{"compound": "ZrAg3S4", "space_group": "P-43m, No. 215", "method": "PBEsol", "Poisson's ratio (Hill)": 0.331, "polycrystalline longitudinal sound velocity [km s⁻¹]": 3.109, "S-wave velocity of the polycrystalline material [km s⁻¹]": 1.563, "elastic-constant Debye temperature TD [K]": 174.2}
{"compound": "VNbFe4", "space_group": "F-43m, No. 216", "system": "on the lattice of VReFe4", "method": "r2SCAN", "Poisson's ratio (Hill)": 0.262, "polycrystalline longitudinal sound velocity [km s⁻¹]": 6.439, "S-wave velocity of the polycrystalline material [km s⁻¹]": 3.658, "elastic-constant Debye temperature TD [K]": 522.2}